DFT results

At the ωB97X-D3(BJ) level, RuH2(PF3)3 + SiH2Cl2 → RuH3(SiHCl2)(PF3)3 (gas phase, oxidative addition) shows a Hirshfeld stockholder charge of the first reactant's ruthenium atom of 0.06 e, a d(Si–H) of the reacting bond in the second reactant of 1.47 Å, a second-reactant Mayer bond order for the Si–H bond that undergoes reaction of 0.94 and a Hirshfeld atomic charge q(Si) in the second reactant of 0.35 e.

According to ωB97X-D3(BJ), the gas-phase oxidative addition Ru(CO)4 + HF → RuHF(CO)4 has a Hirshfeld stockholder charge of the first reactant's ruthenium atom of 0.13 e, a d(F–H) of the reacting bond in the second reactant of 0.93 Å, a second-reactant Mayer bond order for the F–H bond that undergoes reaction of 0.97 and a Hirshfeld atomic charge q(F) in the second reactant of -0.22 e.